{"compound": "GaF3(01-12) at its fivefold site", "system": "top Ga atom (originally bonded to 5 F) carrying 2 OiPr (the surface has 2 F fewer), 2.01 nm² cell", "method": "r2SCAN+rVV10", "remark": "a state may be metastable", "Bader charge of the Ga atom [e]": 2.15, "total Bader charge of the ligands [e]": -1.10, "outward displacement of the Ga atom [Å]": 0.28, "length of the Ga atom's shortest bond to the surface [Å]": 1.93, "number of the Ga atom's remaining bonds to the surface": 4}
{"compound": "α-Bi2Se3", "system": "Ga_Bi", "method": "r2SCAN+rVV10", "Bader charge of the Ga atom (defect charge 0) [e]": 1.07}
{"compound": "F-covered GaN(0001) having three F atoms for each four uppermost Ga", "system": "top Ga atom (originally bonded to 3 N and 3 F) carrying 1 C2H5 (the surface has 1 F fewer), cell area 1.40 nm²", "method": "r2SCAN+rVV10", "remark": "the polar slab has an unscreened field", "Bader charge of the Ga atom [e]": 1.52, "total Bader charge of the ligands [e]": -0.31, "outward displacement of the Ga atom [Å]": 0.09, "length of the Ga atom's shortest bond to the surface [Å]": 1.99, "number of the Ga atom's remaining bonds to the surface": 3}
{"compound": "bare β-Ga2O3(010)", "system": "top Ga atom (originally bonded to 3 O) carrying 3 Cl and 2 PEt3 (the surface has 3 H on its O atoms), 1.37 nm² cell", "method": "r2SCAN+rVV10", "remark": "a state may be metastable; crowded by its periodic images; the surface is metastable, as it has a lower form", "Bader charge of the Ga atom [e]": 1.41, "total Bader charge of the ligands [e]": -1.21, "outward displacement of the Ga atom [Å]": 2.55, "length of the Ga atom's shortest bond to the surface [Å]": 1.94, "number of the Ga atom's remaining bonds to the surface": 1}